Computed values

With r2SCAN with a full core hole, we obtain for an O atom (of a hydroxyl; neighbours Ga at 1.97 Å (which has 4 O), In at 2.14 Å (5 O), Zn at 2.47 Å (4 O); H at 0.981 Å; 0.98 Å from the defect) at interstitial H (charge +1; as a hydroxyl; nearest metals Ga at 2.4 Å, In at 2.7 Å, Zn at 2.9 Å, In at 2.9 Å and Zn at 3.2 Å) in underdense amorphous InGaZnO₄ of density 4.75 g/cm³ (remark: such values missed their lab check; a learned potential made the glass) an O K-edge XAS onset shift vs. the same atom in the defect-free structure of 2.58 eV and an O K-edge XAS centroid shift vs. the same atom in the defect-free structure of 0.89 eV.
Calculations on an O atom (of a hydroxyl; neighbours In at 2.11 Å (which has 5 O), In at 2.25 Å (5 O), In at 2.31 Å (6 O); H at 0.989 Å; 0.99 Å from the defect) at interstitial H (charge +1; as a hydroxyl; nearest metals In at 2.5 Å, In at 2.6 Å, Ga at 2.6 Å, In at 2.6 Å and In at 2.7 Å) in amorphous In-Ga oxide (In:Ga = 2:1) with r2SCAN with half a core hole (remark: such values missed their lab check; a learned potential made the glass) yield an O K-edge XAS onset shift vs. the same atom in the defect-free structure of 2.16 eV and an O K-edge XAS centroid shift vs. the same atom in the defect-free structure of 1.25 eV.
Calculations on an O atom (neighbours In at 2.11 Å (which has 5 O), In at 2.14 Å (5 O), In at 2.25 Å (5 O), In at 2.55 Å (5 O); 2.35 Å from the defect) at an O vacancy (charge +2; the missing O was bonded to 3 In; nearest metals In at 2.2 Å, In at 2.3 Å, In at 2.4 Å, Ga at 3.6 Å and Ga at 3.8 Å) in amorphous InGaO_x (In/Ga = 3/1) with r2SCAN with half a core hole (remark: such values missed their lab check; a learned potential made the glass; includes a lasting rearrangement of the glass) yield an O K-edge XAS onset shift vs. the same atom in the defect-free structure of -0.06 eV and an O K-edge XAS centroid shift vs. the same atom in the defect-free structure of -0.21 eV.
Calculations on an O atom (neighbours Zn at 1.91 Å (which has 4 O), In at 2.09 Å (5 O), In at 2.10 Å (5 O); 1.72 Å from the defect) at an O vacancy (charge +2; the missing O was bonded to 3 In and 1 Zn; nearest metals Zn at 2.4 Å, In at 2.4 Å, In at 2.5 Å, In at 2.7 Å and In at 2.9 Å) in amorphous In-Ga-Zn oxide (In:Ga:Zn = 1:3:6) with r2SCAN with half a core hole (remark: such values missed their lab check; a learned potential made the glass; includes a lasting rearrangement of the glass) yield an O K-edge XAS onset shift vs. the same atom in the defect-free structure of -0.68 eV and an O K-edge XAS centroid shift vs. the same atom in the defect-free structure of 0.34 eV.
With LAK with a full core hole on r2SCAN geometries, we obtain for an O atom (of a hydroxyl; neighbours Ga at 1.89 Å (which has 4 O), Ga at 1.90 Å (4 O); H at 0.991 Å; 0.99 Å from the defect) at interstitial H (charge +1; as a hydroxyl; nearest metals Ga at 2.4 Å, Ga at 2.5 Å, Ga at 2.7 Å, Ga at 3.1 Å and Ga at 3.4 Å) in amorphous GaZnO_x (Ga/Zn = 5/1) (remark: such values missed their lab check; a learned potential made the glass; includes a lasting rearrangement of the glass) an O K-edge XAS onset shift vs. the same atom in the defect-free structure of 1.76 eV and an O K-edge XAS centroid shift vs. the same atom in the defect-free structure of 0.88 eV.
With r2SCAN with a full core hole, we obtain for an O atom (neighbours Ga at 1.92 Å (which has 4 O), Ga at 1.96 Å (4 O), Ga at 1.97 Å (4 O), In at 2.45 Å (6 O); 2.22 Å from the defect) at an O vacancy (charge +2; the missing O was bonded to 1 In and 2 Ga; nearest metals Ga at 1.9 Å, Ga at 2.1 Å, In at 2.1 Å, In at 3.3 Å and Ga at 3.5 Å) in amorphous In-Ga-Zn-O (In:Ga:Zn = 3:2:1) (remark: such values missed their lab check; a learned potential made the glass; includes a lasting rearrangement of the glass) an O K-edge XAS onset shift vs. the same atom in the defect-free structure of 0.46 eV and an O K-edge XAS centroid shift vs. the same atom in the defect-free structure of -0.02 eV.
With LAK with a full core hole on r2SCAN geometries, we obtain for an O atom (neighbours Zn at 1.97 Å (which has 4 O), Zn at 1.99 Å (4 O), Ga at 2.06 Å (5 O), Zn at 2.11 Å (5 O); 2.62 Å from the defect) at an O vacancy (charge +2; the missing O was bonded to 4 Zn; nearest metals Zn at 2.2 Å, Zn at 2.6 Å, Zn at 3.0 Å, Ga at 3.1 Å and Zn at 3.2 Å) in amorphous Ga-Zn oxide (Ga:Zn = 1:2) (remark: such values missed their lab check; a learned potential made the glass) an O K-edge XAS onset shift vs. the same atom in the defect-free structure of -0.46 eV and an O K-edge XAS centroid shift vs. the same atom in the defect-free structure of -0.26 eV.
With LAK with a full core hole on r2SCAN geometries, we obtain for an O atom (neighbours Ga at 1.88 Å (which has 4 O), In at 2.18 Å (5 O), In at 2.25 Å (4 O), In at 2.34 Å (5 O); 2.6 Å from the defect) at an O vacancy (charge 0; the missing O was bonded to 3 In; nearest metals In at 1.9 Å, In at 2.0 Å, In at 2.6 Å, Ga at 2.7 Å and Ga at 3.2 Å) in amorphous In-Ga-Zn-O (In:Ga:Zn = 2:1:3) (remark: such values missed their lab check; a learned potential made the glass) an O K-edge XAS onset shift vs. the same atom in the defect-free structure of -0.29 eV and an O K-edge XAS centroid shift vs. the same atom in the defect-free structure of -0.12 eV.
With r2SCAN with half a core hole, we obtain for an O atom (neighbours In at 2.15 Å (which has 5 O), In at 2.19 Å (5 O), In at 2.23 Å (5 O), In at 2.62 Å (5 O); 1.94 Å from the defect) at an O vacancy (charge 0; the missing O was bonded to 4 In; nearest metals In at 2.0 Å, In at 2.1 Å, In at 2.3 Å, In at 2.4 Å and In at 3.5 Å) in amorphous InZnO_x (In/Zn = 5/1) (remark: such values missed their lab check; a learned potential made the glass; it may ionize in a larger cell) an O K-edge XAS onset shift vs. the same atom in the defect-free structure of -0.29 eV and an O K-edge XAS centroid shift vs. the same atom in the defect-free structure of -0.71 eV.
Calculations on an O atom (neighbours Ga at 1.85 Å (which has 4 O), Ga at 1.87 Å (4 O), In at 2.28 Å (6 O); 2.49 Å from the defect) at an O vacancy (charge 0; the missing O was bonded to 2 Ga and 1 Zn; nearest metals Ga at 1.6 Å, Zn at 1.7 Å, Ga at 2.2 Å, Ga at 2.6 Å and In at 3.3 Å) in amorphous In-Ga-Zn-O (In:Ga:Zn = 1:4:1) with LAK with a full core hole on r2SCAN geometries (remark: such values missed their lab check; a learned potential made the glass) yield an O K-edge XAS onset shift vs. the same atom in the defect-free structure of -0.29 eV and an O K-edge XAS centroid shift vs. the same atom in the defect-free structure of -0.21 eV.
With r2SCAN with half a core hole, we obtain for an O atom (of a hydroxyl; neighbours In at 2.21 Å (which has 6 O), In at 2.30 Å (5 O), In at 2.37 Å (6 O); H at 0.970 Å; 0.97 Å from the defect) at interstitial H (charge +1; as a hydroxyl; nearest metals In at 2.6 Å, In at 2.6 Å, In at 2.9 Å, In at 3.4 Å and In at 3.5 Å) in amorphous In-Zn oxide (In:Zn = 2:1) (remark: such values missed their lab check; a learned potential made the glass) an O K-edge XAS onset shift vs. the same atom in the defect-free structure of 2.38 eV and an O K-edge XAS centroid shift vs. the same atom in the defect-free structure of 1.45 eV.